NiAuSn2 (space group P-3m1), (11-20) surface plane, 8.3 Å film / GGA-PBE / ⟨dNN⟩ 2.617 Å / z_max − z_min of the slab's atomic positions 6.359 Å / closest atom–atom distance 2.571 Å